Computed values

Cu(111) (clean surface), bis(ethylcyclopentadienyl)ruthenium adsorbed on a full inhibitor layer of 1,3-dimethylimidazol-2-ylidene (bound by IMe → C5H7N2* + ½ H2; 3.4 per nm²), 10 Pa gas pressure, 1.48 nm² cell by transition-state theory on rev-vdW-DF2//r2SCAN+rVV10 (remark: not checked against measurements; with estimated vibrations) => log10 θeq of the intact molecule at 250 °C, neglecting reactions -9.3
SiMe3(NMe2) adsorbed on bare amorphous InGaZnO4, coverage 0.86 per nm², intact by ωB97M-V//r2SCAN+rVV10 (remark: not checked against measurements; one small patch, and a learned potential made the glass) => E_ads (negative for stable adsorption) -2.01 eV